First-principles data

Ba4PO [P2/m] by DFT-LDA => density of electronic states g(E) within roughly 0.2 eV on either side of the Fermi level 0.787 states/eV per atom, intraband plasma frequency ωp (isotropic average) 2.204 eV, ρ0λ averaged over transport directions 35.56 10⁻¹⁶ Ω m²
ZrTi3Ge2 [I4mm] by vdW-DF3-opt2 => cell volume per atom 17 Å^3/atom